1. substrate-free HfO2 film 6 cation layers thick, cut parallel to the (001) plane of the antipolar Pbca crystal, indexed on a 10.0 × 5.2 × 5.0 Å cell, bare, doped with 2 N for O and 1 O vacancy per 52 Å² cell, dopants in the second cation layer: r2SCAN on r2SCAN+rVV10 geometries (remark: not checked against measurements; includes a move of the O vacancy to the surface) energy of solution of nitrogen from NH3, releasing H2O 2.640 eV per N, E_vac offset change vs. undoped film (dopant-side face − far face) -0.12 eV
2. α-cristobalite SiO2(101) with 4.9 Q³ silanols/nm², C atom (in C8H13HfO; bonded to H, 2 C and Hf; one of 4 alike) of the adsorbed product of the step O-H* + Hf(MeCp)2Me(OMe) → O-Hf(MeCp)Me(OMe)* + MeCpH, coverage 0.61 × 10¹⁴ cm⁻²: PBEsol ΔSCF on r2SCAN+rVV10 geometries (remark: not checked against measurements; the product may have lower forms) core-level C 1s binding-energy shift (relative to C bonded to H, 2 C and Hf in gaseous Hf(MeCp)2Me(OMe), a mean over 4 such atoms) 0.24 eV